Simulation summary

| crystal | space group | system | method | result | experiment |
|---|---|---|---|---|---|
| Al$_{9}$Co$_{2}$La | P6/mmm | (10-10) surface plane, no spin | DFT (PBEsol) | surface energy 1.4 J/m^2 | - |
| ReTa$_{2}$P | I-42m | - | r2SCAN+rVV10 | volume per atom 15 Å^3/atom | - |
| Fe$_{3}$ScSi$_{2}$ | P6/mmm | - | r2SCAN meta-GGA | calculated band gap 0.0 eV | - |
| Co$_{3}$FeMn$_{2}$Si$_{2}$ | R3m | - | r2SCAN meta-GGA | density ρ 7.50 g/cm³; formation energy with respect to competing phases 72 meV per atom; crystal binding energy relative to isolated atoms 4.69 eV atom⁻¹; DOS at E$_{F}$ 0.29 per eV per atom | - |
| Ba2CdO3 | Pnma | - | HSE06 hybrid DFT | calculated band gap 2.3 eV | - |
| InI | Fm-3m | - | r2SCAN, harmonic | r2SCAN wavenumber of the lowest Γ-point optical phonon (negative when imaginary) 47 cm^-1; highest Γ-point phonon frequency without LO-TO splitting (r2SCAN) 47 cm^-1; DFT (r2SCAN) frequency of the lowest-lying period-doubling lattice mode (imaginary taken as negative) -8 cm^-1; largest-magnitude imaginary frequency in the r2SCAN phonon spectrum (shown as negative, 0 if none) -8 cm^-1; max. phonon freq. (r2SCAN) 97 cm^-1 | - |
| SnZnMgO$_{4}$ | Imma | - | r2SCAN meta-GGA | elastic shear modulus 75 GPa; Young's modulus 195 GPa | - |
| NiP | Cmc2$_{1}$ | - | r2SCAN meta-GGA | formation enthalpy -0.4 eV atom⁻¹ | - |
| Y$_{5}$Si$_{4}$ | P2$_{1}$/c | - | r2SCAN meta-GGA | magnetization M 0.0 μB per atom | - |
| RuIr2Zn9 | P63/mmc | - | r2SCAN meta-GGA | magnetization M 0.0 μB per atom | - |
| GaAs | - | - | an optimally tuned hybrid with spin-orbit coupling | calculated band gap 1.2 eV | band gap 1.35 eV (ZnS type, 298 K) |
| GeAs$_{4}$Se$_{8}$ | F-43m | - | HSE06 hybrid DFT | calculated band gap 0.9 eV | - |
| SnGeO$_{4}$ | Pbcn | - | r2SCAN meta-GGA | density ρ 6.69 g/cm³; formation energy with respect to competing phases 3 meV per atom; crystal binding energy relative to isolated atoms 4.92 eV atom⁻¹ | - |
| Sc$_{9}$CsTe$_{12}$ | P-31m | - | r2SCAN+rVV10 | volume per atom 33 Å^3/atom | - |
| Ti3P-type Ta$_{3}$Si | - | - | DFT (PBEsol) | volume per atom 17 Å^3/atom | - |
| Re$_{2}$Ti$_{3}$C$_{4}$ | R-3m | rich: C | r2SCAN meta-GGA | γ (most stable face and termination, C-rich limit) 2.27 J/m^2; work function Φ for the most stable facet and termination at the C-rich limit 4.15 eV | - |
| Al$_{4}$Sc$_{6}$B$_{9}$ | P-3m1 | - | r2SCAN meta-GGA | elastic shear modulus 113 GPa; Young's modulus 268 GPa | - |
| BiAg$_{2}$Y$_{5}$ | I4/mcm | neutral missing Bi atom | r2SCAN meta-GGA | change in net magnetic moment per vacancy 0.00 μ_B | - |
| CuSrSi | P6$_{3}$/mmc | - | r2SCAN+rVV10 | density ρ 4.44 g/cm³; crystal binding energy relative to isolated atoms 4.01 eV atom⁻¹; DOS at E$_{F}$ 0.622 per eV per atom | - |
| Na2MnPt3 | R-3m | - | r2SCAN meta-GGA | density ρ 10.72 g/cm³; formation energy with respect to competing phases 29 meV per atom; crystal binding energy relative to isolated atoms 4.20 eV atom⁻¹; DOS at E$_{F}$ 0.39 per eV per atom | - |
| Ir$_{8}$Ta | I4/mmm | - | r2SCAN meta-GGA | volume per atom 15 Å^3/atom | - |
| TaNi2 | I4/mmm | - | DFT (PBEsol) | elastic shear modulus 85 GPa; Young's modulus 228 GPa | - |
| Na$_{2}$Si$_{4}$O$_{9}$ | C2/m | - | r2SCAN meta-GGA | magnetization M 0.0 μB per atom | - |
| Bi$_{3}$Te$_{4}$ | R-3m | - | r2SCAN+rVV10 | magnetization M 0.0 μB per atom | - |
| Sn$_{4}$SbTe$_{3}$ | I4/mmm | - | r2SCAN+rVV10 | magnetization M 0.0 μB per atom | - |
| LiAu5 | P6/mmm | - | r2SCAN meta-GGA | density ρ 13.64 g/cm³; formation energy with respect to competing phases 95 meV per atom; crystal binding energy relative to isolated atoms 3.27 eV atom⁻¹; DOS at E$_{F}$ 0.23 per eV per atom | - |
| TbRbS$_{2}$ | R-3m | - | r2SCAN meta-GGA | incompressibility 47 GPa | - |
| ZnAuCoHf | I-4m2 | - | r2SCAN meta-GGA | largest atomic magnetic moment 1.73 μ_B; spontaneous magnetization 0.00 T; magnitude of the spin polarization at the Fermi level 0.00 %; ferromagnetic stabilization energy relative to the lowest competing magnetic order -26 meV per magnetic atom | - |
| SnAg$_{2}$RaS$_{4}$ | P3$_{1}$21 | - | DD-r2SCANH with spin-orbit coupling | calculated band gap 2.3 eV | - |
| In$_{2}$ScO$_{2}$ | R-3m | - | r2SCAN meta-GGA | volume per atom 17 Å^3/atom | - |
| Sn$_{2}$GeO$_{6}$ | P4$_{2}$/mnm | (201) surface plane | r2SCAN+rVV10 | surface energy 1.7 J/m^2 | - |
| WCu$_{2}$La$_{4}$O$_{8}$Se$_{2}$ | Ccce | - | r2SCAN meta-GGA | density ρ 6.83 g/cm³; formation energy with respect to competing phases 9 meV per atom; crystal binding energy relative to isolated atoms 6.26 eV atom⁻¹ | - |